Compound & Space group & Theory & Remark & Energy of formation [eV/atom] \\
\hline
Sr8N4Se & F-43m & WC & doubtful: it includes the strain energy of another functional's geometry & -1.01 \\
Mg3HgS2SeTe & Cm & DFT (PBEsol) & - & -0.90 \\
Po3Se2S4 & P1 & PET-MAD-S 1.6+D3(BJ) (machine-learned potential) & - & -0.05 \\
V3N & P6322 & MS-B86bl & - & -0.63 \\